DFT results

splitting of the cyclic adsorbate CH2CHCHCHCHCH into adsorbed C6H6 and one hydrogen adatom on the (111) face of nickel by RPBE//rev-vdW-DF2 (remark: not checked against measurements) → ΔE_r (each adsorbed species calculated separately) -0.56 eV
BCl3(ads) → BCl2(ads) + Cl(ads) on the Rh(111) surface by r2SCAN+rVV10//rev-vdW-DF2 (remark: not checked against measurements; the slab's lower magnetic state isn't used) → ΔE_r (each adsorbed species calculated separately) -0.89 eV
the reaction CHCHO* → CCHO* + H* on Mo(321) by optB88-vdW//rev-vdW-DF2 (remark: not checked against measurements) → ΔE_r (each adsorbed species calculated separately) -0.60 eV
the reaction SiHCH2CHCH2* → SiCH2CHCH2* + H* on Ni/Si-terminated NiSi(111) by rev-vdW-DF2 (remark: not checked against measurements; the surface itself rearranges; a pose that displaces a surface atom is lower) → ΔE_r (each adsorbed species calculated separately) -0.23 eV
*CH3NC(CH3)N + *O → *CH3C(N)NCH2 + *OH on Cu(111) by r2SCAN+rVV10//rev-vdW-DF2 (remark: not checked against measurements) → ΔE_r (each adsorbed species calculated separately) 0.21 eV
H-terminated Si0.5Ge0.5(100)-(2×1) with one H per dimer atom, etch step (*Si)Ge(OH)3 + H2O(g) → *SiH + Ge(OH)4(g) (H2O breaking the last Ge-Si back bond; once the site has reacted with 2 H2O), at the Ge atom initially coordinated to three O at 1.78, 1.79 and 1.80 Å and one Si at 2.39 Å, breaking the 2.39 Å bond, 1.22 nm² supercell by HSE06-D3(BJ)//r2SCAN+rVV10 (remark: not checked against measurements; may include the relief of strain in an etched pit; one random arrangement of the alloy) → relative energy of the separated products (separated reactants = 0) 0.27 eV, energy of reaction from infinitely separated reactants to surface-bound products prior to desorption -0.23 eV, E_des of the gaseous product 0.50 eV
amorphous Si3N4 with 4.3×10¹⁴ cm⁻² NH2 and 4.3×10¹⁴ cm⁻² NH, reaction Hhfac → hfac* + H* (by O-H scission, opening one of the surface's Si-N bonds; Hhfac = hexafluoroacetylacetone (enol)), 1.16 nm² periodic slab model by optB88-vdW//r2SCAN+rVV10 (remark: not checked against measurements; its edge-sharing tetrahedra may be unusually reactive; one patch of a glass that a learned potential made; the slab has a lower form) → adsorbed-product state energy with respect to the isolated reactants -0.96 eV
surface reaction CHC_ads → CH_ads + C_ads on Si-terminated MoSi2(112) in the tetragonal phase by rev-vdW-DF2 (remark: not checked against measurements; the surface itself rearranges) → ΔE_r (each adsorbed species calculated separately) 0.61 eV